Relaxed structures from a DFT study of Ni substituting for Si at the coincidence interface of Si-terminated NiSi2(111) with N-terminated TiN(111)

They can include metastable forms and reference structures, such as a clean host or a free molecule. Learned potentials proposed many of the starting structures, and made any amorphous part.

A slab (N48Ni37Si71Ti36), relaxed in r2SCAN with the first 45 atoms held:
192
Lattice="9.52 3.2978 0 -7.616 6.5957 0 0 0 37.05" pbc="T T F"
Ti 0.306 1.656 12.431
Ti 2.287 3.661 12.417
Ti -0.454 4.377 12.404
Ti -3.348 4.911 12.533
Ti 3.202 8.759 12.548
Ti -2.504 2.222 12.554
Ti 5.094 3.204 12.62
Ti 4.212 5.913 12.556
Ti 1.45 6.527 12.563
Ti -1.447 7.036 12.591
Ti -4.405 7.54 12.559
Ti 0.417 9.352 12.62
N 1.895 2.041 13.598
N -0.888 2.814 13.59
N 1.159 4.834 13.589
N 6.697 3.858 13.659
N -1.688 5.34 13.724
N 0.177 7.631 13.656
N -2.803 8.081 13.655
N 0.099 0.089 13.759
N -3.789 3.319 13.809
N 3.753 4.257 13.755
N -4.71 5.871 13.808
N 3.059 7.093 13.819
Si -4.98 4.329 14.694
Si 1.004 1.163 14.906
Si -1.187 4.036 14.895
Si 2.369 4.491 14.895
Si 6.536 4.207 15.338
Si 0.58 7.601 15.334
Si -3.011 7.752 15.336
Ni -3.132 3.182 15.876
Ni -4.908 6.486 15.88
Ni 2.627 6.594 15.879
Ni 0.74 3.223 16.095
Ni 8.427 3.162 16.114
Ni 4.562 3.312 16.117
Ni -1.251 6.493 16.138
Si -1.142 2.089 16.631
Si 2.664 2.154 16.641
Si 0.696 5.419 16.644
Si -3.08 5.336 16.718
Si 4.481 5.473 16.72
Si -1.163 8.72 16.693
Si 2.723 8.744 16.725
N 1.996 2.125 6.501
N -0.874 2.678 6.5
N -3.728 3.229 6.519
N 6.744 3.775 6.528
N 3.9 4.329 6.516
N 1.041 4.887 6.5
N -1.819 5.435 6.512
N -4.672 5.975 6.518
N -7.534 6.524 6.516
N 2.944 7.083 6.52
N 0.085 7.637 6.527
N -2.762 8.176 6.526
Ti -1.184 1.029 7.331
Ti 3.579 2.682 7.33
Ti 0.721 3.231 7.298
Ti -2.134 3.783 7.318
Ti -4.991 4.33 7.335
Ti 5.485 4.879 7.342
Ti 2.627 5.427 7.322
Ti -0.233 5.981 7.326
Ti -3.09 6.534 7.337
Ti -5.946 7.079 7.322
Ti 1.67 8.174 7.342
Ti -1.183 8.727 7.362
N 0.393 1.576 8.839
N 2.318 3.772 8.839
N -0.547 4.341 8.835
N 5.162 3.219 8.886
N -3.403 4.881 8.879
N -6.265 5.43 8.883
N 7.048 5.43 8.867
N 4.211 5.974 8.883
N 1.366 6.543 8.866
N -1.489 7.083 8.881
N -4.349 7.611 8.865
N 0.394 9.285 8.886
Ti 1.992 2.112 9.978
Ti -0.881 2.685 9.973
Ti 3.898 4.327 10.013
Ti 1.054 4.891 9.973
Ti -1.818 5.434 9.998
Ti -4.673 5.966 10.036
Ti -7.534 6.526 10.013
Ti 5.786 6.531 10.034
Ti 2.951 7.086 10.042
Ti 6.732 3.783 10.066
Ti 0.102 7.642 10.061
Ti -2.766 8.16 10.06
N 0.719 3.228 11.178
N -2.138 3.797 11.239
N 2.64 5.42 11.249
N -5.958 7.066 11.249
N 3.586 2.629 11.268
N -4.992 4.328 11.297
N 8.29 4.347 11.269
N 5.463 4.866 11.301
N -0.192 6.013 11.258
N -3.068 6.521 11.29
N 1.669 8.198 11.3
N -1.183 8.73 11.346
Si -3.106 3.207 18.184
Si -4.937 6.488 18.189
Si 2.651 6.56 18.189
Si 0.737 3.217 18.309
Si 8.41 3.227 18.323
Si 4.514 3.268 18.324
Si -1.184 6.471 18.34
Ni -1.208 2.135 19.043
Ni 2.65 2.075 19.035
Ni 0.776 5.442 19.038
Ni -1.169 8.725 19.021
Ni -3.082 5.372 19.09
Ni 4.52 5.461 19.087
Ni 2.69 8.727 19.091
Si 0.726 1.038 19.81
Si -1.145 4.321 19.812
Si 2.641 4.3 19.798
Si 6.428 4.331 19.813
Si -3.066 7.594 19.802
Si 0.752 7.632 19.789
Si -4.972 4.324 19.863
Si -1.185 2.129 21.38
Si 2.645 2.103 21.368
Si -3.075 5.399 21.399
Si 0.753 5.418 21.367
Si 4.546 5.444 21.393
Si -1.17 8.723 21.366
Si 2.652 8.729 21.396
Ni 0.718 1.043 22.144
Ni -1.139 4.326 22.148
Ni 2.655 4.295 22.122
Ni 6.435 4.325 22.149
Ni -3.064 7.603 22.121
Ni 0.731 7.623 22.102
Ni -4.977 4.333 22.192
Si -3.049 3.226 22.93
Si 4.567 3.206 22.935
Si 8.342 3.229 22.917
Si -1.161 6.509 22.933
Si 2.628 6.509 22.881
Si -5 6.551 22.931
Si 0.741 3.22 22.962
Si 0.718 7.602 24.438
Si -4.997 4.344 24.495
Si 2.667 4.303 24.465
Si -3.076 7.608 24.461
Si 0.639 1.085 24.579
Si -1.144 4.249 24.575
Si 6.509 4.364 24.552
Ni 8.323 3.147 25.181
Ni 4.562 3.176 25.234
Ni -3.107 3.272 25.197
Ni -1.173 6.527 25.227
Ni 2.613 6.507 25.155
Ni -4.999 6.559 25.21
Ni 0.812 3.273 25.256
Si 4.54 5.415 25.883
Si 2.614 8.703 25.945
Si -3.082 5.44 25.979
Si 0.739 5.448 26.023
Si 2.639 2.121 26.093
Si -1.161 8.727 26.08
Ni -1.155 2.118 26.506
Si 8.312 3.252 27.532
Si -4.983 6.474 27.547
Si 0.693 3.227 27.611
Si 4.514 3.199 27.605
Si -3.092 3.271 27.569
Si 2.642 6.514 27.57
Si -1.138 6.612 27.578
Ni 4.537 5.385 28.057
Ni -2.99 5.506 28.214
Ni 2.537 8.672 28.165
Ni 0.706 5.422 28.3
Ni 2.678 2.113 28.41
Ni -1.163 8.798 28.414
Ni 0.461 1.164 28.451
Si -1.375 2.173 28.975
Ni -5.001 4.351 29
Si 2.645 4.381 29.1
Si -1.196 4.517 29.122
Si -3.046 7.614 29.053
Si 0.746 7.605 29.106
Si 6.094 4.34 29.395
Si -5.789 6.623 29.875
Si 4.221 5.686 30.374
Si 2.777 7.865 30.58
